formula	theory	TS Ni···I distance (bond cleavage) [Å]	absolute value of the transition-state imaginary frequency, frozen slab [cm^-1]	Q_ads^TS (Bader, net) [e]	zero-point energy correction to the forward activation energy [eV]
Ni–I bond scission of NiI* to Ni* + I* over the Al termination of Ni2Al3(10-11)	rev-vdW-DF2	4.10	15	-2.49	-0.01